{"compound": "Si(OEt)4 adsorbed on fluorinated rutile SnO2(110), with 4.7 terminal F and 4.7 bridging F per nm²", "system": "adsorbed as the whole molecule, 0.78 per square nanometre", "method": "r2SCAN+rVV10", "remark": "the gap nearly closes, so it's sensitive to the cell and method", "deformation energy of the surface [eV]": 0.04, "deformation energy of the adsorbate [eV]": 0.14, "interaction energy of the deformed adsorbate and surface [eV]": -1.07, "nonlocal dispersion term of the adsorption energy [eV]": -0.57}
{"compound": "OH adsorbate on c(2×2) Cl/Cu(100), 0.5 ML Cl at fourfold hollows", "system": "adsorbed as the whole molecule, 0.99 per square nanometre", "method": "r2SCAN+rVV10", "deformation energy of the surface [eV]": 0.75, "deformation energy of the adsorbate [eV]": 0.01, "interaction energy of the deformed adsorbate and surface [eV]": -3.13, "nonlocal dispersion term of the adsorption energy [eV]": -0.16, "zero-point energy change on adsorption [eV]": 0.16, "highest harmonic wavenumber of the adsorbate [cm-1]": 3688}